α-cristobalite SiO₂(101) with a single-silanol density of 4.9 nm⁻², band of the O-H stretch of OH bonded to Si (one mode per cell) at the reacting site after the step O-HfI3* + NH3 → O-HfI2(NH2)* + HI (earlier: HfI4 binds at O-H and loses I as HI), lateral cell size 1.6 nm² / r2SCAN+rVV10 (remark: not checked against measurements; the product may have lower forms) / infrared intensity (per cell, field normal to the surface) 5.7 km/mol